Calculations on VPd6Au2 in P-62m, no. 189 with DFT (r2SCAN) yield a bulk modulus of 167 GPa.
Calculations on NaNdSe2 in R-3m, no. 166 with r2SCAN+rVV10 yield a bulk modulus of 41 GPa.
With DFT (r2SCAN), we obtain for Nb5SiAs2 in I4/mcm, no. 140 a bulk modulus of 198 GPa.
Calculations on K3MnF6 in P2_1/c, no. 14 with r2SCAN+U yield a bulk modulus of 40 GPa.
With DFT (r2SCAN), we obtain for Sr4Au2N in I4/mmm, no. 139 a bulk modulus of 40 GPa.
With DFT (r2SCAN), we obtain for La2O2(O2) in Amm2, no. 38 a bulk modulus of 103 GPa.
With r2SCAN+U, we obtain for rubidium iron molybdate (RbFeMo2O8) in P-3, no. 147 a bulk modulus of 15 GPa.
With DFT (r2SCAN), we obtain for LaYAg2 in P4/mmm, no. 123 a bulk modulus of 63 GPa.